crystal, space group, method, result
Sc2InYN4, R-3m, MS1, harmonic mean of the directional hole effective masses 0.425 m_e
CdHfN2, I-42d, MS-B86bl, volume per atom 15.7 Å³ per atom